Computed values

A neutral Se vacancy in a sheet of Zr3S4Se2 (27-atom cell) was studied in PBEsol, where its thickness excluding van der Waals radii equals 3.346 Å, its average outward breathing displacement of the defect's nearest neighbours equals 0.318 Å and its maximum host-atom displacement equals 0.326 Å.
F at the O position (next to 2 Zr) in ordered BaZr<sub>0.5</sub>Ti<sub>0.5</sub>O<sub>3</sub> in P4mm (1 out of 24) was studied in RPBE (remark: doubtful: it includes the strain energy of another functional's geometry), where its substitutional energy equals 0.26 eV.
Measurements on SiO2 (phase not stated) find a mean surface energy of 0.287 J/m² (surface free energy in vacuo). The (0 0 1) face of stishovite (SiO<sub>2</sub>) in P4<sub>2</sub>/mnm (d<sub>slab</sub> = 5.4 Å) was studied in PW91 (remark: doubtful: it includes the strain energy of another functional's geometry), where its surface energy per unit area equals 0.67 J/m².
Within GLLB-SC, PbCdSeTe in R3m is found to have a theoretical band gap E<sub>g</sub> of 0.52 eV.
A neutral W-on-Te antisite defect (site 6 of 8) in ordered W<sub>0.5</sub>Mo<sub>0.5</sub>Te<sub>2</sub> in Pm (relative to the pure elements, supercell of 24 atoms) was studied in rVV10, where its formation energy E<sub>f</sub> equals 3.77 eV.
ordered Mg<sub>0.5</sub>Zn<sub>0.5</sub>Cl<sub>2</sub> in C2/m was studied in SevenNet-0+D3(BJ) (machine-learned potential) (remark: without LO-TO splitting), where its top zone-centre optical mode equals 277 1/cm.
Within PBE+D3(BJ), a nanosheet of InTe in P6<sub>3</sub>/mmc (2-layer slab) is found to have a direction-averaged hole mass m<sub>h</sub> (harmonic mean) of 1.387 m_0.
W at the vanadium position in VHfO<sub>4</sub> in Pmn2<sub>1</sub> (1 out of 4) was studied in PBE, where its substitutional energy equals 0.59 eV.
A neutral Ru-site vacancy in RhRu in R-3m (32-atom supercell, Ru-rich conditions) was studied in TPSS (remark: doubtful: it includes the strain energy of another functional's geometry), where its formation energy E<sub>f</sub> equals 2.54 eV.
Experiment gives bulk ZnSiP2 (I-42d) a smallest direct gap of 3.03 eV (80 K, thermoreflection). Within HSE06@PBE, the (1 1 0) face of chalcopyrite-type ZnSiP<sub>2</sub> (d<sub>slab</sub> = 13.4 Å) is found to have a theoretical minimum direct band gap of 1.746 eV.
Within PBE, the (100) surface of NbMo2 in Fmmm (8.0 Å film) is found to have a surface energy per unit area of 3.08 J/m².
The (11-20) face of ordered CdS<sub>0.2</sub>Se<sub>0.4</sub>Te<sub>0.4</sub> in R3m (d<sub>slab</sub> = 4.5 Å) was studied in PW91, where its E<sub>vac</sub> − E<sub>CBM</sub> equals 3.57 eV.
Neutral H at an interstitial site in Mn<sub>2</sub>BaSb<sub>2</sub> in I4/mmm (25-atom supercell) was studied in r2SCAN+rVV10, where its total spin magnetic moment of the cell equals 1 μ_B and its maximum local spin moment equals 4.156 μ_B.
Within r2SCAN, SnSiGe2O8 in C2 is found to have a volume of 15.2 Å³ per atom.
Within r2SCAN, Si substituting for Al (next to 5 Al and 6 Cu) in eta2-AlCu in C2/m (1 in 15) is found to have a density of states within about 0.4 eV of the Fermi energy of 0.205 states/eV per atom.
Within PBEsol, a neutral N vacancy in Ca2ZnN2 in I4/mmm (25-atom cell) is found to have an average outward breathing displacement of the defect's nearest neighbours of -0.021 Å and a maximum host-atom displacement of 0.165 Å.
Cl at the O position (site 6 of 8) in ordered Hf<sub>0.25</sub>Zr<sub>0.5</sub>Ti<sub>0.25</sub>O<sub>2</sub> in Pm (1 out of 16) was studied in MACE-MPA-0 (machine-learned potential), where its substitutional energy equals 2.40 eV.
A nanosheet of GaIn<sub>2</sub>S<sub>3</sub> was studied in PBE, where its E<sub>vac</sub> − E<sub>CBM</sub> equals 4.43 eV.
CdHg3Zn4Se8 in R3m was studied in Stillinger-Weber (force field), where its shear modulus (VRH average) equals 24.28 GPa, its Hill Young's modulus E<sub>H</sub> equals 64.10 GPa, its elastic stiffness constant C<sub>11</sub> equals 103.5 GPa, its elastic stiffness constant C<sub>12</sub> equals 46.25 GPa, its elastic stiffness constant C<sub>13</sub> equals 37.74 GPa and its elastic stiffness constant C<sub>33</sub> equals 87.49 GPa.
A nanosheet of CrBr<sub>2</sub>Cl was studied in PW91, where its net magnetic moment μ equals 0.75 μB/atom.
Within HSE06@PBE, the (1 0 0) face of Zn<sub>3</sub>S<sub>2</sub>Se in Imm2 (d<sub>slab</sub> = 3.8 Å) is found to have an E<sub>vac</sub> − E<sub>CBM</sub> of 2.80 eV.
Within PW91, Bi substituting for S in a sheet of WSSe (1 in 12) (remark: doubtful) is found to have a total spin magnetic moment of the cell of 1 μ_B.
Within LDA, Sb substituting for Ge in GeSi3C3Sn in P3m1 (1 in 4) is found to have a density of states within about 0.4 eV of the Fermi energy of 0.174 states/eV per atom.
In at the Si position (site 1 of 2) in SnHfSi<sub>2</sub>O<sub>8</sub> in I-4m2 (12.5% In doping) was studied in PBE (remark: doubtful: the moment doesn't fit the electron count, so bands are partly filled on this k-mesh), where its total spin magnetic moment of the cell equals 0.897 μ_B and its maximum local spin moment equals 0.066 μ_B.